Calculated properties

crystal & symmetry & system & functional & remark & result \\
\hline
4H-SiC & P63mc & Ru on Si's site, on the hexagonal site of Si, net spin 1 μB at charge +1 and 0 μB at charge 0 & r²SCAN & - & ΔQ in the one-dimensional configuration coordinate diagram (+1/0) 0.48 amu^½ Å; ΔR$_{max}$ between charge states +1 and 0 0.04 Å \\
OCH$_{3}$-terminated α-cristobalite SiO$_{2}$(101) (4.9 OCH$_{3}$/nm²) & - & surface C atom (bonded to 3 H, and to C of the adsorbate; 2.0 Å above the adsorbate-free surface's top heavy atom) beside reacted InMe3 (split into C2H6In (on O) and C2H6 (with CH3 from the slab, with no bond to the surface)), surface coverage 0.61 nm⁻² & PBEsol ΔSCF on r2SCAN+rVV10 geometries & its lab check passed, but had no case like this; other products may be lower & C 1s binding energy (referenced to the vacuum level of the adsorbate-free surface, calibrated to one measured line) 289.83 eV \\
the gas-phase ligand exchange NiCl2 + SiH2I2 → NiClI + SiH2ClI & - & - & ωB97X-D3(BJ) & - & new Ni–I bond length in the first product 2.37 Å; MBO of the newly formed Ni–I bond in product 1 1.31; q$_{Hirshfeld}$(Ni) in product 1 0.34 e; newly formed Si–Cl bond distance in product 2 2.04 Å; MBO(Si–Cl) for the new bond in the second product 1.18; q$_{Hirshfeld}$(Si) in product 2 0.30 e \\
aluminium nitride & - & B–C defect pair (B$_{Al}$–C$_{N}$), charge 0, C1 but nearly Cs symmetry, atom: the defect's B, with 1 C and 3 N as neighbours & HSE06 at r2SCAN's lattice & - & largest wavenumber from the one-atom partial Hessian (rest of the lattice frozen) 773 1/cm \\
anatase TiO$_{2}$(001) ALD starting surface with 4.7 terminal hydroxyls (OH) per nm² & - & reaction OH* + AcOH → OAc* + H2O (surface group's replacement), 1.28 nm² simulation cell & HSE06-D3(BJ)//r2SCAN+rVV10 & not checked against measurements & adsorption energy before reaction (negative if bound) -0.96 eV; reaction energy with both reactants and products at infinite separation 0.04 eV; best-site reaction energy including product desorption, from separated reactants to separated products (best of the sites found) -0.14 eV; reaction energy to the adsorbed product state, referenced to the separated reactants, before desorption -0.60 eV; product desorption energy 0.64 eV \\
baddeleyite (zirconium oxide) & - & Cl–Ge defect pair (Cl$_{O}$–Ge$_{Zr}$), charge 0, spin 1/2, on the O site with 3 Zr at a mean 2.09 Å, about C1 symmetry, nucleus: Cl with 1 Ge at 2.43 Å, 2 Zr at 2.44 to 2.53 Å and 2 O at 2.71 to 2.72 Å, part of the defect, 2.43 Å from the atom with the most spin & PBEsol on HSE06 geometries & this charge is never the stable one; the isotropic part lacks core polarization; in a test radical the isotropic part was over 25% off the all-electron value & ³⁵Cl isotropic HFCC 80.1 MHz; axial part b of the chlorine-35 hyperfine interaction (where A∥ = a + 2b) 13.2 MHz \\
(111) facet of In$_{2}$O$_{3}$ in the bixbyite structure, hydroxylated to 3.4 bridging OH per nm² & - & C atom (in C5HF6O2; bonded to H and 2 C) of reacted hexafluoroacetylacetone (enol) (split into C5HF6O2 (on In) and H (on O)), surface coverage 0.56 nm⁻² & HSE06 ΔSCF on r2SCAN+rVV10 geometries & not checked against measurements; other products may be lower & C 1s core-electron binding energy shift (ΔCEBE) relative to C bonded to H and 2 C in the free Hhfac molecule -2.39 eV \\
the aqueous cleavage of the Ta-N bond of TaO(OH)2-NHTaO(OH)2 (a cluster model of the oxidised surface of a nitride of Ta) by F⁻ & - & 3 further explicit waters, etchant at 1 mol/L, a path on which the metal first binds the new group & ωB97M-V/SMD//B3LYP-D4 & this method missed its lab check; the change with temperature is unreliable; the metal has fewer neighbors than in many solids, so may react far more easily than its film; the metal may hold too few waters; ωB97M-V's barriers on metals are below measured ones; forms with a further bridge, which can be much lower, were left out & Gibbs free energy barrier at 80 °C (largest rise from the reactants or any preceding minimum) 40.9 kJ/mol; common logarithm of the transition-state theory (TST) rate per bond per second in 1 molar etchant at 80 °C 6.8 \\